First-principles data

Calculations on GaIn2Te3 (No. 164) (+2% biaxial strain in (0001), no Poisson relaxation) with r2SCAN meta-GGA yield a resistivity from phonons at 300 K (in the basal plane) of 56.35 μΩ cm, a resistivity from phonons at 300 K (along c) of 52.42 μΩ cm, an electron-phonon coupling constant λ of 0.905 and an electrons' mean free path at 300 K of 3.505 nm.
With r2SCAN meta-GGA, we obtain for Hf2ZrNi (P4/mmm) a resistivity from phonons at 300 K (in the basal plane) of 47.25 μΩ cm, a resistivity from phonons at 300 K (along c) of 51.70 μΩ cm and an electrons' mean free path at 300 K of 2.806 nm.
Calculations on Ti2Hf2C3 (No. 139) with r2SCAN meta-GGA yield a resistivity from phonons at 300 K (in the basal plane) of 55.50 μΩ cm, a resistivity from phonons at 300 K (along c) of 42.69 μΩ cm, an electron-phonon coupling constant λ of 0.369 and an electrons' mean free path at 300 K of 4.842 nm.
Calculations on Al2LaB2 (No. 164) (same cell size and shape as LaAl2C2) with DFT (PBEsol) yield a resistivity from phonons at 300 K (in the basal plane) of 16.98 μΩ cm, a resistivity from phonons at 300 K (along c) of 17.77 μΩ cm, an electron-phonon coupling constant λ of 0.376 and an electrons' mean free path at 300 K of 8.641 nm.
With DFT (PBEsol), we obtain for Nb2InC (niobium indium carbide) (No. 166) (same cell size and shape as Zr2InC) a resistivity from phonons at 300 K (in the basal plane) of 42.58 μΩ cm, a resistivity from phonons at 300 K (along c) of 38.19 μΩ cm, an electron-phonon coupling constant λ of 0.562 and an electrons' mean free path at 300 K of 3.939 nm.
Calculations on AuTi4SiN2 (No. 187) with r2SCAN meta-GGA yield a resistivity from phonons at 300 K (in the basal plane) of 24.43 μΩ cm, a resistivity from phonons at 300 K (along c) of 132.7 μΩ cm, an electron-phonon coupling constant λ of 0.328 and an electrons' mean free path at 300 K of 5.853 nm.
Calculations on Sc2AsSe (No. 194) (same cell size and shape as Sc2AsTe) with r2SCAN meta-GGA yield a resistivity from phonons at 300 K (in the basal plane) of 28.06 μΩ cm, a resistivity from phonons at 300 K (along c) of 138.9 μΩ cm, an electron-phonon coupling constant λ of 0.340 and an electrons' mean free path at 300 K of 5.116 nm.
With DFT (PBEsol), we obtain for Sn2Pd3Ag2 (No. 160) (same cell size and shape as Mg2Pd3Sn2) a resistivity from phonons at 300 K (in the basal plane) of 9.019 μΩ cm, a resistivity from phonons at 300 K (along c) of 23.56 μΩ cm, an electron-phonon coupling constant λ of 0.258 and an electrons' mean free path at 300 K of 13.43 nm.
Calculations on TaZrCN (R3m) with DFT (PBEsol) yield a resistivity from phonons at 300 K (in the basal plane) of 14.11 μΩ cm, a resistivity from phonons at 300 K (along c) of 21.49 μΩ cm, an electron-phonon coupling constant λ of 0.602 and an electrons' mean free path at 300 K of 5.883 nm.
With r2SCAN meta-GGA, we obtain for GaZn2Lu3 (No. 123) (same cell size and shape as Y3Zn2Ga) a resistivity from phonons at 300 K (in the basal plane) of 27.89 μΩ cm, a resistivity from phonons at 300 K (along c) of 30.44 μΩ cm, an electron-phonon coupling constant λ of 0.411 and an electrons' mean free path at 300 K of 5.464 nm.
With DFT (PBEsol), we obtain for CuAg3 (No. 194) a resistivity from phonons at 300 K (in the basal plane) of 3.108 μΩ cm, a resistivity from phonons at 300 K (along c) of 2.436 μΩ cm, an electron-phonon coupling constant λ of 0.195 and an electrons' mean free path at 300 K of 31.23 nm.
With r2SCAN meta-GGA, we obtain for GaRh2Ba (No. 166) a resistivity from phonons at 300 K (in the basal plane) of 35.16 μΩ cm, a resistivity from phonons at 300 K (along c) of 187.9 μΩ cm, an electron-phonon coupling constant λ of 0.867 and an electrons' mean free path at 300 K of 5.633 nm.
Calculations on SnZr2Zn (No. 139) with r2SCAN meta-GGA yield a resistivity from phonons at 300 K (in the basal plane) of 18.75 μΩ cm, a resistivity from phonons at 300 K (along c) of 50.25 μΩ cm, an electron-phonon coupling constant λ of 0.447 and an electrons' mean free path at 300 K of 6.304 nm.
With r2SCAN meta-GGA, we obtain for Mg2InN (R-3m) a resistivity from phonons at 300 K (in the basal plane) of 21.35 μΩ cm, a resistivity from phonons at 300 K (along c) of 206.9 μΩ cm, an electron-phonon coupling constant λ of 0.649 and an electrons' mean free path at 300 K of 6.327 nm.
With r2SCAN meta-GGA, we obtain for Ti3VC2P2 (P3m1) a resistivity from phonons at 300 K (in the basal plane) of 41.57 μΩ cm, a resistivity from phonons at 300 K (along c) of 46.16 μΩ cm, an electron-phonon coupling constant λ of 0.385 and an electrons' mean free path at 300 K of 4.752 nm.
With r2SCAN meta-GGA, we obtain for Hf2ZrWN4 (P3m1) a resistivity from phonons at 300 K (in the basal plane) of 61.40 μΩ cm, a resistivity from phonons at 300 K (along c) of 73.06 μΩ cm, an electron-phonon coupling constant λ of 0.395 and an electrons' mean free path at 300 K of 5.570 nm.